Simulation summary

Ti4CN [I-4m2], +2% strain along the [100] axis, no transverse cell relaxation by PBE => N(E) within ~0.2 eV of EF 0.551 states/eV per atom
Ti2Sn [P6_3/mmc], at a pressure of 2.5 GPa by PBE (remark: doubtful) => N(E) within ~0.2 eV of EF 0.570 states/eV per atom
Sn2Si3CGe4 [Imm2] by SCAN => N(E) within ~0.2 eV of EF 0.097 states/eV per atom
SiNb3C2N2 [P-6m2] by PBE => N(E) within ~0.2 eV of EF 0.336 states/eV per atom
Sn4Ge3Si3 [Imm2], +1.5% strain along the [001] axis, no transverse cell relaxation by r2SCAN => N(E) within ~0.2 eV of EF 0.055 states/eV per atom
β′-AgZn, -1% (001) biaxial strain by MS2 => N(E) within ~0.2 eV of EF 0.242 states/eV per atom, mean Fermi speed 14.14 10⁵ m/s
Ge4SiC3 [P3m1] by r2SCAN => N(E) within ~0.2 eV of EF 0.206 states/eV per atom
PdB [Pnma], in the unit cell of CoB by PBE => N(E) within ~0.2 eV of EF 0.225 states/eV per atom